Compound; Space group; Case; Method; Remark; Result
an antiparallel bilayer of GaSe-type AlS on PtS2 sliding from AbC AccA to AbC BaaB stacking; -; sites lettered from the bottom, anions in capitals, strained to a common lattice; rev-vdW-DF2; not checked against measurements; "a 3.556 Å; change in the electrostatic potential rise from the vacuum below to the vacuum above -90.1 mV; switchable 2D polarization (half the absolute change in out-of-plane dipole moment per unit area) 0.399 pC/m; maximum restoring shear stress on sliding out of AbC AccA stacking 412 MPa"
(101)-oriented alpha-cristobalite SiO₂ with a silanol number of 4.9 OH/nm2 (all single silanols); -; "reaction O-ZrI3* + H2O → O-ZrI2(OH)* + HI (co-reactant's ligand exchange; following O-H* + ZrI4 → O-ZrI3* + HI; the grafted Zr is bonded to one O and one OH of the surface), cell area 1.63 nm²"; rev-vdW-DF2//r2SCAN+rVV10; not checked against measurements; "energy of reaction ΔE_r (reactants and products both separated) 0.12 eV; ΔE (separated reactants → adsorbed products, before desorption) -0.37 eV; energy change on desorption of the product molecule (adsorbed → gas) 0.49 eV"
CH₃NC(CH₃)NCH₂* dissociation to CH₃NC(CH₃)N* and CH₂* on the mixed Ni/Si termination of NiSi(010) (b < a < c setting); -; -; harmonic transition-state theory on optB88-vdW//rev-vdW-DF2; the same calculation in rev-vdW-DF2 missed its lab check on barriers; "log10 of the forward rate constant in s⁻¹ at 200 °C 1.0; log10 of the forward rate constant in s⁻¹ at 300 °C 3.3; log10 of the forward rate constant in s⁻¹ at 400 °C 4.9; log10 of the reverse reaction rate per site in s⁻¹ at unit coverages and 300 °C 0.4; log10 of the reactive sticking coefficient at 300 °C 0.0"
barrier-top configuration for H diffusion into ferromagnetic Ni(100); -; 1.8 hydrogen atoms nm⁻², on the path linking the energetically preferred shallow (≤ 2.15 Å) and deeper (2.15–4.3 Å) subsurface positions; rev-vdW-DF2; -; "z(H) − z(top atoms of clean surface) -2.23 Å; H–Ni NN distance 1.55 Å; AIM atomic charge q_H -0.18 e; change in the slab's total magnetization -0.7 μ_B"
amorphous In-Ga-O with In:Ga = 1:5; -; "Ga atom (with a share of the trapped electrons; neighbours O at 1.87, 1.89 and 1.91 Å; nearest metal In at 2.74 Å; 1.62 Å from the defect) at an O vacancy (charge 0; the missing O was bonded to 1 In and 2 Ga; nearest metals Ga at 1.6 Å, Ga at 2.1 Å, In at 2.2 Å, Ga at 3.0 Å and Ga at 3.3 Å)"; LAK on r2SCAN geometries; "such values missed their lab check; a learned potential made the glass"; "⁷¹Ga NMR quadrupolar coupling parameter C_Q 24.6 MHz; electric field gradient asymmetry parameter 0.23"
HZO (HfZrO₄); #7; strontium replacing hafnium paired with fluorine replacing oxygen, ordered alloy, ground-state structure in each charge state; hybrid DFT (HSE06); not checked against measurements; "ΔE_form at ε_vol = -1.5% (hydrostatic), q = -1, E_F at VBM 273 meV; ΔE_form at ε_vol = +1.5% (hydrostatic), q = -1, E_F at VBM -263 meV; strain-induced shift in formation energy under -2% in-plane biaxial strain on (001), q = -1, E_F = E_VBM 429 meV; strain-induced shift in formation energy under +2% in-plane biaxial strain on (001), q = -1, E_F = E_VBM -428 meV; change in defect formation energy at -1% strain under uniaxial stress along [100], charge state -1, Fermi level at the VBM 51 meV; change in defect formation energy at +1% strain under uniaxial stress along [100], charge state -1, Fermi level at the VBM -52 meV"
near-interface H_i at the In₀.₅Ga₀.₅As(110)/Al₂O₃ interface; -; 0.1 Å into the amorphous Al2O3 from interface 2, the lower (110) face of In0.5Ga0.5As against Al2O3, bonded to 1 As at charge +1, bonded to 1 As at charge -1; DFT (r2SCAN); "one site in one model; one charge is only metastable; the same calculation in HSE06 missed its lab check"; ε(+1/0) − E_VBM, In₀.₅Ga₀.₅As 1.07 eV
reaction Ni(tmeda)Cl2* → Ni(tmeda)Cl* + Cl* on Al/Ni-terminated NiAl(110) precovered with 6.1 Cl per nm²; -; 1.64 nm² cell, tmeda: tetramethylethylenediamine; harmonic transition-state theory on r2SCAN+rVV10//rev-vdW-DF2; "the same calculation in rev-vdW-DF2 missed its lab check on clean surfaces' barriers; the barrier may be too high, as the path starts above the reactants' lowest state; the layer rearranges into a higher form than its reference, and a lower one may exist; the search may have missed a lower arrangement of the layer; any barrier to entering the layer is left out; no saddle was found on the path; may be too fast, as any rise to the separated fragments isn't counted; may be bound too weakly, as this method favours another spin"; log10 of the reactive sticking probability at 300 °C, assuming no blocking by the layer 0.0
non-crystalline In–Ga–Zn oxide with [In]:[Ga]:[Zn] = 2:3:1; -; "O atom (bonded to 2 Ga and 1 Zn; 3.32 Å from the defect) at an O vacancy holding one H (charge +1; as H on metal; the missing O was bonded to 1 In, 2 Ga and 1 Zn; nearest metals Ga at 1.8 Å, Zn at 2.2 Å, In at 2.4 Å, Ga at 3.1 Å and Zn at 3.5 Å)"; HSE06 on r2SCAN geometries; "such values missed their lab check; a learned potential made the glass; includes a lasting rearrangement of the glass"; nuclear quadrupole coupling constant C_Q of ¹⁷O 6.26 MHz
the reaction H2* → 2 H* on Al-terminated γ-TiAl(110) precovered with 11.0 Cl per nm²; -; 1.37 nm² cell; rev-vdW-DF2; "the layer has a lower arrangement that the search missed; the barrier may be too high, as the path starts above the reactants' lowest state; the surface itself rearranges; counts from the reactant's rearranged layer; the top may be too high, as its layer is in a higher form than the reactant's; may include a further rebuilding of the surface; the layer is metastable; the saddle is mainly another motion than the bond's breaking"; "H···H distance in the TS, breaking bond 0.78 Å; rigid-slab imaginary frequency at the first-order saddle point, given as a positive number 429 cm⁻¹; net atomic Bader charges summed over the adsorbate in the transition state -0.07 e; zero-point energy correction to the forward activation energy 0.04 eV"
silicon (Si); #227; ordered N-for-Si substitution (1 per 16 Si sites), R3m Si₁₅N cell, zero net charge, [111] tensile loading, transverse and shear stresses relaxed; DFT (r2SCAN); "run without spin, though a magnetic state lies lower at the highest stress; the cell distorts with no load, and only one orientation of that was followed"; "strain perpendicular to both the pulling direction and [1-10] at 15% axial extension -1.4 %; strain perpendicular to both the pulling direction and [1-10] at 17.5% axial extension -1.6 %; strain perpendicular to both the pulling direction and [1-10] at 20% axial extension -1.8 %"
single Cl-for-O substitution in an amorphous oxide with cation composition In:Ga:Zn = 5:1:3; -; O site with Ga–O = 1.79 Å, Zn–O = 1.88 Å and In–O = 2.10 Å before defect formation; DD-PBE0; "a learned potential made the glass; not checked against measurements; one site in one model"; Fermi level, counted upwards from the conduction band minimum, at which the ion takes two electrons and parts into a neutral O vacancy and a distant ion (charge +1) -0.24 eV
cubic Y2O3; Ia-3; Ge on Y's site next to Ge on Y's site, charge -1, spin 1/2, on the Y site with 6 O at a mean 2.28 Å and the Y site with 6 O at a mean 2.28 Å, about C1 symmetry, nucleus: O with 3 Y at 2.15 to 2.24 Å, 2.86 Å from the atom with the most spin; hybrid DFT (HSE06); this charge is never the stable one; "¹⁷O A-tensor eigenvalue of smallest magnitude -42.1 MHz; ¹⁷O principal hyperfine coupling constant (middle by magnitude) -42.3 MHz; ¹⁷O A-tensor eigenvalue of largest magnitude -83.1 MHz; core spin-polarisation contribution to A_iso(¹⁷O) 10.8 MHz"
tetragonal Ti₂CN; #141; sodium replacing titanium, ordered phase of the alloy; RPBE on r2SCAN geometries; not checked against measurements; Na impurity formation energy, referenced to bulk Na and bulk Ti 4.83 eV
F-43m phase of SiGe with Be-for-Si substitution at 6.25% of the Si positions (doping level 1.5×10²¹ cm⁻³); -; periodically doped ordered alloy, neutral impurities, r2SCAN cell parameters from before doping; DFT (r2SCAN); not checked against measurements; "average linear lattice strain if the cell were allowed to relax -0.357 %; linear lattice strain per unit dopant concentration -2.44 Å3; theoretical lattice-strain component of ΔE_g upon doping -0.016 eV"
MgZnO₂:Nb (Pmc2₁, No. 26) with Nb substituting for 3.12% of the Zn (6.6×10²⁰ cm⁻³); -; periodically doped ordered alloy, neutral impurities, r2SCAN cell parameters from before doping, excluding SOC; TASK on r2SCAN geometries; not checked against measurements; ε_F − ε_c 0.664 eV
sinoite (disilicon dinitride oxide); -; nitrogen antisite on the oxygen site paired with aluminum replacing silicon, charge 0, spin 1, about C1 symmetry, nucleus: N with 3 Si at 1.70 to 1.73 Å, 2.71 Å from the atom with the most spin; hybrid DFT (HSE06); -; p-orbital spin population in the atom's PAW sphere 0.041 electrons
aq. H₂O₂ oxidation of In(OH)₂(H₂O)-PH₂ (In-P bond, InP cluster model); -; 2 additional explicit water molecules, 1 M etchant, stepwise oxidation; ωB97M-V/SMD//B3LYP-D4; "this method missed its lab check; includes the metal's uptake of water; the metal may hold too few waters"; "electronic energy of the fourth intermediate relative to the separated reactants (with the bond whole and a new group other than water on the metal after the oxidant has split) -378.3 kJ/mol; electronic energy of the fifth transition state relative to the separated reactants (2 H transfers) -343.2 kJ/mol; electronic energy of the fifth intermediate relative to the separated reactants (with the bond whole and a new group other than water on the metal after the oxidant has split) -383.1 kJ/mol; electronic energy of the sixth transition state relative to the separated reactants (In-P breaks and H transfer) -338.4 kJ/mol; electronic energy change from the isolated reactants to the product complex -491.8 kJ/mol"
bare amorphous Al2O3; -; "etch step *AlCl + HCl(g) → *AlCl-Cl + H (on 1 Cl) (HCl splitting its H-Cl bond; once the site has reacted with 1 HCl), at a site with one Al that starts bonded to O at 1.71, O at 1.79, O at 1.82 and Cl at 2.11 Å, 1.11 nm² cell"; rev-vdW-DF2//r2SCAN+rVV10; "not checked against measurements; one patch of a glass that a learned potential made; other bonds change too; the product isn't quite the equation's"; reaction energy from separated reactants to product -0.38 eV
amorphous In-Zn-O with In:Zn = 1:1; -; random O atom, non-defective; r2SCAN with half a core hole; "such values missed their lab check; a learned potential made the glass"; "photon energy at which the O K-edge absorption cross-section rises to 0.25 Mb (mean of 56 sites, 1 eV broadening, calibrated on the experimental ZnO peak) 531.48 eV; lower end of the range of oxygen K-edge onsets across 56 sites (defined at 0.25 Mb, 1 eV spectral broadening, energy axis calibrated with the measured ZnO peak) 530.56 eV; O K-edge onset (σ = 0.25 Mb, 1 eV broadening, calibrated to expt. ZnO peak, max. of 56 sites) 532.22 eV; site-to-site variation in the oxygen K-edge onset (1σ, 56 sites) 0.40 eV; O K-edge absorption onset averaged over the 3 sites bonded to 2 In and 1 Zn (0.25 Mb threshold, 1 eV broadening, calibrated to the measured ZnO peak) 530.80 eV; O K-edge absorption onset averaged over the 20 sites bonded to 2 In and 2 Zn (0.25 Mb threshold, 1 eV broadening, calibrated to the measured ZnO peak) 531.63 eV"
aqueous cleavage of the Ge-Ge bond of Ge(OGeH3)2(GeH3)-GeH3 (a cluster model of germanium under its native oxide) by F⁻; -; 3 additional explicit water molecules, 1 M etchant, direct pathway without adduct formation; PBE0-D3(BJ)/SMD//B3LYP-D4; "this method missed its lab check; the change with temperature is unreliable; ωB97M-V's barriers for Ge and SiGe are far above those from measured etch rates"; per-bond log10 TST rate (rate in s⁻¹) for 1 M etchant at T = 80 °C -7.5
polar orthorhombic (Pca21) ZrO2 with Y on 6.25% of the cation sites and V on 6.25% of the cation sites; -; stress-free, one quasi-random Zr28Y2V2O64 cell, single domain, axis 1 the long one and 3 along the polarization as counted from fluorite; DFT (r2SCAN); "not checked against measurements; the polar phase is strongly distorted"; "piezoelectric tensor component e31 -1.53 C/m²; piezoelectric tensor component e32 -4.26 C/m²; piezoelectric tensor component e15 -0.52 C/m²; piezoelectric tensor component e24 1.16 C/m²"
rutile germania; -; oxygen monovacancy paired with fluorine replacing oxygen, charge 0, spin 1/2, about C2v symmetry, nucleus: O with 3 Ge at 1.84 to 1.99 Å, 1.99 Å from the atom with the most spin, mean of 4 alike; hybrid DFT (HSE06); -; "¹⁷O A-tensor eigenvalue of smallest magnitude -62.4 MHz; ¹⁷O principal hyperfine coupling constant (middle by magnitude) -62.9 MHz; ¹⁷O A-tensor eigenvalue of largest magnitude -84.8 MHz; core spin-polarisation contribution to A_iso(¹⁷O) 4.88 MHz"
ferroelectric lithium tantalate; #161; gold replacing lithium; hybrid DFT (HSE06); "spin-orbit coupling matters here, and is left out; less sure for a partly filled d or f shell; the host's gap is unsure"; "(4+/2+) defect level above the top of the valence band 1.82 eV; (4+/2+) defect level below the bottom of the conduction band 3.61 eV; (2+/0) defect level above the top of the valence band 2.23 eV; (2+/0) defect level below the bottom of the conduction band 3.19 eV"